1. SbAt3Cl8 [#2]: r²SCAN+rVV10 convex hull distance ΔE_hull 5 meV atom⁻¹, crystal density 4.48 g/cc, SOC-corrected formation energy -0.669 eV per atom